Computed values

amorphous SiO2 with a surface Si-CH3 density of 4.1 nm⁻², Xe atom (no bond to the surface) of reacted XeF2 (split into Xe (with no bond to the surface), CH3F (with CH3 from the slab, with no bond to the surface) and F (on Si)), surface coverage 0.69 nm⁻²; r²SCAN ΔSCF on r²SCAN+rVV10 geometries (remark: not checked against measurements; one small patch, and a learned potential made the glass; other products may be lower); Xe 3d5/2 BE shift from Xe with 2 bonded F neighbors in XeF2 vapor -4.45 eV; Xe 3d5/2 CLS in the initial-state approximation, relative to Xe bonded to 2 F in an isolated XeF2 molecule -3.66 eV; core-hole screening part of the Xe 3d5/2 CLS relative to Xe coordinated to 2 F in an isolated XeF2 molecule -0.79 eV
bare monoclinic ZrO2(-111), Xe atom (bonded to Zr of the surface) of reacted XeF2 (split into Xe (on Zr) and 2 × F (on Zr)), coverage 0.75 per nm²; HSE06 ΔSCF on r²SCAN+rVV10 geometries (remark: not checked against measurements; other products may be lower); Xe 3d5/2 BE shift from Xe with 2 bonded F neighbors in XeF2 vapor -4.13 eV
Ru(0001) (clean surface), Xe atom (bonded to Ru of the surface) of reacted XeF2 (split into Xe (on Ru) and 2 × F (on Ru)), surface coverage 0.99 nm⁻²; PBEsol ΔSCF on r²SCAN+rVV10 geometries (remark: not checked against measurements; other products may be lower); ΔEB(Xe 3d5/2) relative to Xe bound to 2 F in XeF2(g), with the adsorbate-free work function φ added to the Fermi-referenced EB -4.32 eV
(111)-oriented CoSi2 with a bare surface ending in the atomic planes Si, Co, Si, Xe atom (no bond to the surface) of reacted XeF2 (split into Xe (with no bond to the surface) and 2 × F (on Si)), surface coverage 0.91 nm⁻²; RPBE ΔSCF on r²SCAN+rVV10 geometries (remark: not checked against measurements; other products may be lower); ΔEB(Xe 3d5/2) relative to Xe bound to 2 F in XeF2(g), with the adsorbate-free work function φ added to the Fermi-referenced EB -4.59 eV
AlN(0001) with its top Al layer fully capped by NH2 and NH3 in a 3:1 ratio, Xe atom (no bond to the surface) of reacted XeF2 (split into Xe (with no bond to the surface), F (with no bond to the surface) and F (on Al)), surface coverage 1.00 nm⁻²; PBEsol ΔSCF on r²SCAN+rVV10 geometries (remark: not checked against measurements; the slab has an unscreened polarization field; other products may be lower); Xe 3d5/2 BE shift from Xe with 2 bonded F neighbors in XeF2 vapor -4.83 eV
hydrogen-terminated silicon (111) with one hydrogen atom on each outermost silicon atom, Xe atom (no bond to the surface) of reacted XeF2 (split into Xe (with no bond to the surface), F (on Si) and HF (with H from the slab, with no bond to the surface)), surface coverage 0.87 nm⁻²; HSE06 ΔSCF on r²SCAN+rVV10 geometries (remark: not checked against measurements; other products may be lower); Xe 3d5/2 BE shift from Xe with 2 bonded F neighbors in XeF2 vapor -4.70 eV
hydroxylated m-HfO2(-111) with terminal and bridging OH coverages of 2.3 and 2.3 nm⁻², Xe atom (bonded to Hf of the surface) of reacted XeF2 (split into Xe (on Hf) and 2 × F (on Hf)), surface coverage 0.76 nm⁻²; r²SCAN ΔSCF on r²SCAN+rVV10 geometries (remark: not checked against measurements; other products may be lower); Xe 3d5/2 BE shift from Xe with 2 bonded F neighbors in XeF2 vapor -3.93 eV; Xe 3d5/2 CLS in the initial-state approximation, relative to Xe bonded to 2 F in an isolated XeF2 molecule -2.82 eV; core-hole screening part of the Xe 3d5/2 CLS relative to Xe coordinated to 2 F in an isolated XeF2 molecule -1.11 eV
β-Si3N4(0001) (6.0 NH2/nm², 6.0 NH/nm²), Xe atom (no bond to the surface) of reacted XeF2 (split into Xe (with no bond to the surface), F (with no bond to the surface) and F (on Si)), surface coverage 0.67 nm⁻²; HSE06 ΔSCF on r²SCAN+rVV10 geometries (remark: not checked against measurements; other products may be lower); Xe 3d5/2 BE shift from Xe with 2 bonded F neighbors in XeF2 vapor -5.59 eV